First-principles data

Calculations on trigonal scandium indium vanadium chloride (ScInVCl6) (space group No. 163) with HSE06 yield a calculated band gap of 3.1 eV.
With r2SCAN, we obtain for CsOsO3N (space group Pnma) a calculated band gap of 3.3 eV.
Calculations on orthorhombic EuO(NO3) (space group No. 39) with HSE06 yield a calculated band gap of 3.0 eV.
Calculations on ZnSbBO5 (space group C2/c) with r2SCAN yield a calculated band gap of 3.2 eV.
Calculations on BaCuP (space group P63/mmc) with HSE06 yield a calculated band gap of 0.0 eV.
With HSE06, we obtain for orthorhombic nickel niobium oxide (Ni4Nb2O9) (space group No. 60) a calculated band gap of 3.9 eV.
With r2SCAN, we obtain for monoclinic potassium plutonium hafnium sulfide (K2PuHfS4) (space group No. 10) a calculated band gap of 0.0 eV.
Calculations on triclinic C17H11NdO11 (space group No. 2) with r2SCAN+rVV10 (remark: 4f levels left out) yield a calculated band gap of 3.2 eV.
Calculations on tetragonal Sn2SbSe (space group No. 123) with r2SCAN+rVV10 yield a calculated band gap of 0.0 eV.
Calculations on SrLa4Se5 (space group I4/mmm) with HSE06 yield a calculated band gap of 0.0 eV.
Calculations on trigonal NaTl3(SeO3)2 (space group No. 164) with HSE06 yield a calculated band gap of 4.0 eV.
Calculations on monoclinic Ag2SbAsTe4 (space group No. 10) with HSE06 yield a calculated band gap of 0.0 eV.
With r2SCAN, we obtain for monoclinic Sr-Ag-Al compound Sr2Ag7Al3 (space group No. 10) a calculated band gap of 0.0 eV.
With HSE06, we obtain for monoclinic tantalum telluride (Ta2Te3) (space group No. 12) a calculated band gap of 0.0 eV.
Calculations on Ca2GeSi2 (space group C2/m) with HSE06 yield a calculated band gap of 0.0 eV.
With r2SCAN, we obtain for Ca2MgZn3Ga4 (space group P-4m2) a calculated band gap of 0.0 eV.